Simulation summary

Task: estimate the DFT (PBEsol) result for hexagonal WNi2 [P6/mmm].
Answer: θD from elastic constants 411.6 K

Q: What does PET-OMat-S (machine-learned potential) give for orthorhombic Al5N2P3 [Imm2]?
A: The θD from elastic constants is 608.7 K.